formula & symmetry & functional & remark & net magnetic moment μ [μ_B/atom] \\
\hline
NbMnMg4N6 & No. 5 & r2SCAN & - & 0.18 \\
Al2O3 & No. 15 & r2SCAN & - & 0.00 \\
WNaS3 & No. 2 & r2SCAN+rVV10 & - & 0.00 \\
Rb2SnO3 & Cmcm & r2SCAN & - & 0.00 \\
Lu3Ba4LiH6O6 & No. 229 & r2SCAN & - & 0.00 \\
ordered Ba0.25Sr0.75BeF4 & No. 1 & r2SCAN & - & 0.00 \\
Ca2PbSnSi2O10 & P-1 & r2SCAN & - & 0.00 \\
V12Cu5O30 & No. 12 & r2SCAN & the magnetic order is undecided & 0.11 \\
Cd20PdSe21 & C2/m & HSE06 & - & 0.00 \\
ZrCs6TeF8 & No. 225 & r2SCAN+rVV10 & - & 0.00 \\
Ta2SrBa2O5N2 & No. 139 & r2SCAN & - & 0.00 \\
Al3MoVSi & No. 7 & PBEsol & - & 0.00 \\
CsNaCa2Lu6O12 & C2/m & r2SCAN & - & 0.00 \\
BeAl2SiC3 & R3m & r2SCAN & - & 0.00 \\
Sn3Sb2O8F2 & No. 14 & HSE06+D3 & - & 0.00 \\
CuZn16Sn8Si8P31 & P1 & r2SCAN & - & 0.00 \\